First-principles data

Calculations on La15TcO15Se4S8F (Pm) with DFT-HSE06 yield a calculated Eg of 2.05 eV.

With DFT-r2SCAN, we obtain for Sr8MgGe4Ta3O24 (Pm-3m) a calculated Eg of 0.00 eV.